La8Zn2In intermetallic (#12)
functional: DFT-r2SCAN
CIELAB lightness L*: 85
CIELAB a* (+ red, − green): -1
CIELAB b* (+ yellow, − blue): 1
chroma C*: 2

hafnium titanium carbide Hf5TiC5 (#12)
functional: DFT-r2SCAN
zz component of the Ti electric-field-gradient tensor in its principal axis system: 1.10 ×10²¹ V/m²
quadrupole asymmetry parameter for titanium: 0.68
Ti quadrupolar coupling magnitude: 6.58 MHz
highest NQR transition frequency for Ti: 1.34 MHz